With HSE, we obtain for Ni8Sn (#139) (+3% biaxial strain parallel to (001), zero out-of-plane strain) (remark: doubtful: it relaxed to a cell whose proportions differ from the given one's by over 8%) a density of states N(E) averaged over approximately E_F ± 0.2 eV of 0.413 states/eV per atom, a spin polarisation near the Fermi level of -42.66 %, a highest spin moment of any atom of 0.830 μB, a strain-induced change in total energy of 23.43 meV/atom and a mean in-plane normal stress in the tension-positive convention of 9.096 GPa. With r²SCAN, we obtain for In4GaAl3Sb8 (P-4m2) a ΔH_f of -0.2 eV per atom. Calculations on MgB2Se2S2 (Cm) with GGA-PBEsol yield a total (electronic + ionic) dielectric constant of 13. With DFT-LDA, we obtain for HfNbSi2CGe3 (Cm) (remark: doubtful: it includes the strain energy of another functional's geometry) a ΔH_f of 0.1 eV per atom.